bare monoclinic HfO2(001), surface Hf atom (bonded to 4 O, and to 2 Cl of the adsorbate; 0.5 Å below the adsorbate-free surface's top heavy atom) beside intact adsorbed Cl2, coverage 0.95 per nm² by r²SCAN on r²SCAN+rVV10 geometries (remark: the surface is metastable, as it has a lower form; partly dissociated, with a bond stretched by over 18%; at best metastable, as a reacted form is lower; a bond of the surface opens) -> net Bader charge of the hafnium atom in the ground state 2.58 e, Hf Bader charge (core-hole state, incl. hole charge) 2.69 e